crystal & symmetry & case & functional & remark & result & experiment \\
\hline
MgPt7 & Fm-3m & - & r²SCAN & - & D_calc 18.96 g/cm³; decomposition energy (negative if stable) -18 meV/atom; atomisation energy per atom 5.53 eV/atom; total density of states (TDOS) at E_F 1.14 per eV per atom & - \\
SiTe & P-3m1 & - & HSE06 & - & calculated band gap 0.0 eV & SiTe (amorphous): optical gap = 1.24 eV (mobility edge to mobility edge transition, pump-probe reflectivity) \\
cubic BaSnO3 & Pm-3m & wavelength: 266, thickness: 1000, diameter: 30, bias: 2, gap: G0W0, bands: semilocal & AMSET (on r²SCAN's bands) & - & μ_e in the photodiode 195.0 cm²/Vs; mobility μ_p of holes in the photodiode material 6.1 cm²/Vs & - \\
LiNb2O5 & Cmcm & - & PBEsol+U & without LO-TO splitting & highest optical phonon frequency at Γ 797 cm^-1 & - \\
ScAgAl2 & Pnma & (001) face & r²SCAN & - & surface formation energy 1.5 J/m^2 & - \\
barium pyroarsenate (Ba2As2O7) & P-1 & - & HSE06 & - & calculated band gap 5.6 eV & - \\
Ge2Se & Cmcm & - & r²SCAN+D4 & - & D_calc 5.00 g/cm³; decomposition energy (negative if stable) 40 meV/atom; total density of states (TDOS) at E_F 0.021 per eV per atom & - \\
zinc-blende indium(III) phosphide & - & - & r²SCAN+rVV10 with independent particles and HSE06's gap, where absorption reaches 1 per μm & - & photon energy at which the absorption coefficient reaches 1 μm⁻¹ 1.46 eV & - \\
Li4Sn3O8 & R-3m & (0001) face & r²SCAN & perhaps lowered by a distortion & surface formation energy 0.4 J/m^2 & - \\
InPaO4 & I4_1/amd & - & DD-r²SCANH with spin-orbit coupling & - & DD-r²SCANH direct–fundamental gap difference E_g,dir − E_g 0.07 eV & - \\
ordered Zr0.75Ti0.25Zn & P4/mmm & - & r²SCAN & - & modulus of rigidity (G) 53 GPa; modulus of elasticity 138 GPa & - \\
DyAl2Ge2 & P-3m1 & - & r²SCAN, for the best-conducting or the mean polarisation & - & photon energy for an interband contribution of 1 to the imaginary permittivity (light polarized along the best-conducting direction or polarization-averaged) 0.33 eV & - \\
NdTeF & P4/nmm & - & r²SCAN & - & bulk modulus B_0 76 GPa & - \\
chalcopyrite cadmium tin diarsenide & - & temperature: 600 & Boltzmann equation in r²SCAN+rVV10 & without scattering by electrons & BTE-calculated mean phonon thermal conductivity κ_ph at 600 K using the r²SCAN functional 3.31 W/(m·K); lattice thermal conductivity along the least conductive direction at 600 K (BTE, r2SCAN) 3.30 W/(m·K); κ_ph anisotropy ratio (max/min, 600 K, r2SCAN-BTE) 1.01 & - \\
NbBO4 & I41/amd & temperature: 300 & HSE06 & - & c-axis lattice thermal conductivity at room temperature from the Boltzmann transport equation with HSE06 49.72 W/(m·K) & - \\
Cu2Al2Te3S & C2 & - & HSE06 & - & calculated band gap 2.0 eV & - \\
ordered GaTe0.25Se0.75 & P6_3mc & - & r²SCAN, of the electrons alone, at long wavelengths & - & birefringence δ 0.367; n 2.706 & - \\
beta-lead monoxide & - & - & r²SCAN+rVV10 & - & net spin moment 0.0 μ_B/atom & - \\
ThAu2Si2 & I4/mmm & - & r²SCAN & - & average volume per atom 19 Å³ per atom & - \\
La4GeTe3 & Cmmm & (201) face & r²SCAN & - & workfunction 2.9 eV & - \\
TiSn3O8 & Cmmm & - & r²SCAN & - & average volume per atom 12 Å³ per atom & - \\
TaFePt6 & P4/mmm & - & r²SCAN & - & D_calc 19.27 g/cm³; decomposition energy (negative if stable) -17 meV/atom; atomisation energy per atom 6.39 eV/atom; total density of states (TDOS) at E_F 0.52 per eV per atom & - \\
LiVAs & P4/nmm & - & r²SCAN & - & average volume per atom 16 Å³ per atom & - \\
Th3C2O & Immm & - & Meep, on r²SCAN+rVV10 & - & wire-grid extinction ratio (ER) at λ = 193 nm 33.7 dB; wire grid polarizer transmission (193 nm) 28 % & - \\